Simulation summary

crystal; space group; case; method; remark; result; observed
D022 TaAl3; I4/mmm; -2% uniaxial strain along [110]; LDA; -; "DOS near E_F (about ±0.2 eV) 0.143 states/eV per atom; energy difference ΔE with respect to the unstrained lattice 6.489 meV per atom; applied uniaxial stress (σ > 0 for tension) -7.146 GPa"; -
PdNiZn2; Pmmm; +1.2% shear strain between [100] and [001]; optB86b-vdW; -; "DOS near E_F (about ±0.2 eV) 0.276 states/eV per atom; mean Fermi velocity ⟨v_F⟩ 8.055 10⁵ m/s; energy difference ΔE with respect to the unstrained lattice 0.268 meV per atom; stress in shear 0.598 GPa"; -
Sn2Sb2O5; P-3m1; -; LDA; -; DOS near E_F (about ±0.2 eV) 0.144 states/eV per atom; -
Sc5Lu3Te; P-62m; -; PBE; -; DOS near E_F (about ±0.2 eV) 1.155 states/eV per atom; -
SnIn2Ag3; P4/mmm; +0.75% strain applied along the [100] axis; PBEsol; -; "DOS near E_F (about ±0.2 eV) 0.378 states/eV per atom; energy difference ΔE with respect to the unstrained lattice 0.066 meV per atom; applied uniaxial stress (σ > 0 for tension) 0.345 GPa"; -
Zn3Mn; Pm-3m; -; RPBE; -; "DOS near E_F (about ±0.2 eV) 0.495 states/eV per atom; mean Fermi velocity ⟨v_F⟩ 4.490 10⁵ m/s; spin polarisation of the electronic states near the Fermi level 3.66 %; maximum local spin moment 2.186 Bohr magnetons"; Zn3Mn (α): ordered moment = 2.5 μB (for Mn, neutron diffraction)
Zr5C2N3; R-3m; +3% biaxial strain in (0001), no Poisson relaxation; PBEsol; -; "DOS near E_F (about ±0.2 eV) 0.262 states/eV per atom; energy difference ΔE with respect to the unstrained lattice 39.21 meV per atom; average in-plane normal stress (+ tensile, − compressive) 16.21 GPa"; -
Hf2CSn MAX phase; P6_3/mmc; -; r2SCAN; -; DOS near E_F (about ±0.2 eV) 0.341 states/eV per atom; -
CoPtNi; Imm2; +1.5% uniaxial strain along [100]; PBEsol; -; "DOS near E_F (about ±0.2 eV) 0.975 states/eV per atom; mean Fermi velocity ⟨v_F⟩ 3.143 10⁵ m/s; spin polarisation of the electronic states near the Fermi level -61.91 %; maximum local spin moment 1.831 Bohr magnetons; energy difference ΔE with respect to the unstrained lattice 2.820 meV per atom; applied uniaxial stress (σ > 0 for tension) 4.856 GPa"; -
NiSe (nickel selenide); P4_2/mmc; -; LDA+SOC; doubtful: the average over energy may be far from the value at the Fermi level itself, and can even change the other way; DOS near E_F (about ±0.2 eV) 0.717 states/eV per atom; -
NbVCN; R3m; -2.4% biaxial strain in (0001), no Poisson relaxation; r2SCAN; -; "DOS near E_F (about ±0.2 eV) 0.389 states/eV per atom; mean Fermi velocity ⟨v_F⟩ 5.045 10⁵ m/s; energy difference ΔE with respect to the unstrained lattice 28.04 meV per atom; average in-plane normal stress (+ tensile, − compressive) -19.42 GPa"; -
MnNa4N2S; P4/mmm; pressurized to 3 GPa; r2SCAN; -; DOS near E_F (about ±0.2 eV) 0.231 states/eV per atom; -
CoFe; Pm-3m; -; LDA (VWN); -; "DOS near E_F (about ±0.2 eV) 0.807 states/eV per atom; spin polarisation of the electronic states near the Fermi level -68.00 %; maximum local spin moment 2.644 Bohr magnetons"; ordered moment = 3.05 μB (ordered CsCl type, for Fe, approximate)
B2 MgAu; Pm-3m; at 15 GPa; AM05; -; "DOS near E_F (about ±0.2 eV) 0.253 states/eV per atom; mean Fermi velocity ⟨v_F⟩ 14.01 10⁵ m/s"; -
MnFeNi2; Pmmm; -; PBEsol; -; "DOS near E_F (about ±0.2 eV) 0.908 states/eV per atom; spin polarisation of the electronic states near the Fermi level -43.31 %; maximum local spin moment 3.249 Bohr magnetons"; -
WV; Cmmm; -; WC; -; "DOS near E_F (about ±0.2 eV) 0.912 states/eV per atom; mean Fermi velocity ⟨v_F⟩ 4.894 10⁵ m/s"; -
PtCoSi2; P2_1; -; PBE; -; DOS near E_F (about ±0.2 eV) 0.404 states/eV per atom; -
CdZn3O4; Cm; same cell size and shape as Zn3GeO4; rev-vdW-DF2; -; DOS near E_F (about ±0.2 eV) 0.103 states/eV per atom; -
ScBN2; P-6m2; same cell size and shape as AlBN2; rev-vdW-DF2; doubtful; DOS near E_F (about ±0.2 eV) 0.112 states/eV per atom; -
rock-salt vanadium carbide; -; -; optB88-vdW; -; "DOS near E_F (about ±0.2 eV) 0.587 states/eV per atom; mean Fermi velocity ⟨v_F⟩ 4.497 10⁵ m/s"; -
W3Ge2Si4; Fmm2; -; r2SCAN; doubtful; DOS near E_F (about ±0.2 eV) 0.087 states/eV per atom; -
SbGa4P3As2; R3m; -; r2SCAN; -; DOS near E_F (about ±0.2 eV) 0.215 states/eV per atom; -
ScB3N4; P-6m2; same cell size and shape as AlB3N4; rVV10; -; DOS near E_F (about ±0.2 eV) 0.130 states/eV per atom; -
Ga3P2Sb; P3m1; -; PBE+D3(BJ); -; DOS near E_F (about ±0.2 eV) 0.027 states/eV per atom; -